Simulation summary

At the DFT-r2SCAN level, an O vacancy with added 2 H near the interface of Al2O3 on GaN(0001) (0.8 Å into the amorphous Al2O3 from interface 1, the Ga face, (0001), of GaN against Al2O3) (remark: one site in one model; a lower structure may be missing; the passivant doesn't stay bonded at the defect; a nearby site is lower; a lower state of another sort isn't counted; includes a wider rearrangement of the stack; not checked against measurements) shows a binding energy (positive if bound) relative to 2 separate atoms of interstitial H 5.1 Å into the amorphous Al2O3 (Fermi level at the VBM of GaN) of -3.41 eV.